DFT results

Within r2SCAN+rVV10, BCl3 on unpassivated, bare Re(0001) (coverage 0.95 per nm², intact) (remark: at best metastable, as a reacted form is lower in r2SCAN+rVV10) is found to have a shortest Cl(adsorbate)-Re(surface) bond length of 2.54 Å, a shortest B(adsorbate)-Re(surface) bond length of 2.47 Å and a largest-magnitude change in B-Cl bond length on adsorption (signed) of 0.151 Å.